First-principles data

Ag<sub>4</sub>Mg<sub>2</sub>NdSm (space group P4/mmm) by GGA-PBE => heat of formation -0.3 eV atom⁻¹